amorphous Ga0.8Zr0.2O1.6 on SiGe3; dielectric-dependent PBE0 (remark: a learned potential made the glass; this method failed its lab check); calculated insulator bandgap E_g 5.125 eV
film of amorphous Y0.8Zn0.2O1.4 on GaN; r²SCAN (remark: a learned potential made the glass); dielectric film density 5.015 g/cm3; high-frequency dielectric constant of the insulator 3.792
O-terminated diamond (111)–Ti5Si3 interface; r²SCAN; interfacial energy γ -5.30 J/m2
Ti3Ba on amorphous HfO2; r²SCAN (remark: a learned potential made the glass); workfunction of the detached gate metal 2.431 eV; unrelaxed work of adhesion 2.379 J/m2
R-3m CaCN2(01-12) on R-3m Bi2Te2Se(0001); r2SCAN+rVV10; ideal work of separation (W_sep) 0.31 J/m2; minimum distance across the interface d_min 3.31 Å; interface dipole potential step ΔV -0.18 eV
film of hexagonal Hf5Ge3 (0001) on InSe (0001) [P63/mmc]; r2SCAN+rVV10; minimum distance across the interface d_min 2.60 Å; interface dipole potential step ΔV -1.77 eV
film of hexagonal Ru (0001) on hexagonal MoTe2 (0001); r2SCAN+rVV10 (remark: this method failed a lab check: work of separation); ideal work of separation (W_sep) 1.60 J/m2
film of cubic PbS (110) on orthorhombic ZrO2 (110); r2SCAN+rVV10; ideal work of separation (W_sep) 0.89 J/m2; minimum distance across the interface d_min 2.32 Å; interface dipole potential step ΔV 0.50 eV
film of tetragonal TiGa3 (112) on 4H SiC (11-20); r2SCAN+rVV10; minimum distance across the interface d_min 2.07 Å; interface dipole potential step ΔV -0.85 eV
cubic BN (110)/rhombohedral Bi2Se3 (0001); r2SCAN+rVV10 with HSE06 band edges; valence band step from Bi2Se3 to BN -1.95 eV
RuAl (110)–WSi2 (001) interface; r2SCAN+rVV10; interfacial distance 1.98 Å
junction between Al0.75Ga0.25As0.5625Sb0.4375 and In0.4375Al0.375Ga0.1875As, (001) orientation, at the in-plane lattice constant of InP; HSE06 + SOC; conduction band step from Al0.75Ga0.25As0.5625Sb0.4375 to In0.4375Al0.375Ga0.1875As -0.565 eV; valence band step from In0.4375Al0.375Ga0.1875As to Al0.75Ga0.25As0.5625Sb0.4375 0.221 eV; calculated bandgap of Al0.75Ga0.25As0.5625Sb0.4375 1.544 eV; calculated bandgap of In0.4375Al0.375Ga0.1875As 1.199 eV
junction between Ga0.5Al0.5As and GaAs, (001) orientation, at the in-plane lattice constant of GaAs; HSE06 + SOC; conduction band step from Ga0.5Al0.5As to GaAs -0.361 eV; valence band step from GaAs to Ga0.5Al0.5As -0.291 eV; calculated bandgap of Ga0.5Al0.5As 1.956 eV; calculated bandgap of GaAs 1.304 eV [measured: the interface of GaAs with Al0.5Ga0.5As: valence band offset 0.21 eV (in size, optical)]
film of monoclinic Al2O3 (100) on monoclinic Ba2TiO4 (010); r2SCAN+rVV10; ideal work of separation (W_sep) 0.78 J/m2; minimum distance across the interface d_min 1.78 Å; interface dipole potential step ΔV 1.16 eV
β-Ga2O3 (010)–WP2 interface; r²SCAN; interfacial energy γ 2.32 J/m2
film of orthorhombic CaPtO3 (001) on cubic SrTe (100); r2SCAN+rVV10; minimum distance across the interface d_min 2.35 Å
P-6m2 ZrTe(10-10) on F-43m CdTe(110); r2SCAN+rVV10; minimum distance across the interface d_min 3.82 Å; interface dipole potential step ΔV 0.06 eV
Si (111)–CoSi interface, with segregated Ge; r²SCAN; interfacial energy γ 1.51 J/m2
Fm-3m Al(100) on Pnma YF3(010); r2SCAN+rVV10 (remark: this method failed a lab check: work of separation); ideal work of separation (W_sep) 0.22 J/m2
Fd-3m ZrMo2(111) on P63/mmc Zr2N2S(0001); r2SCAN+rVV10 (remark: this method failed a lab check: work of separation); ideal work of separation (W_sep) 3.03 J/m2
Pm-3m RuAl(100) on R-3 Y6WO12(11-20); r2SCAN+rVV10 with HSE06 band edges (remark: this method failed a lab check: a barrier's change between two metals on one substrate); electron injection barrier 0.95 eV; hole injection barrier 3.46 eV
film of cubic HoAs (100) on trigonal Ba5Ta4O15 (0001); r2SCAN+rVV10; minimum distance across the interface d_min 2.43 Å; interface dipole potential step ΔV 2.09 eV
Er3Si5 on β-Ga2O3(100); r2SCAN with HSE06 band edges (remark: this method failed its lab check; 4f levels left out); electron injection barrier 0.16 eV; hole injection barrier 4.03 eV
H_i at the Ti5Si3(0001)/Si(111) interface, 1.95×10¹⁴ per cm²; HSE (remark: an idealized interface; the same calculation in r2SCAN failed its lab check); n-SBH shift relative to the undoped interface -0.07 eV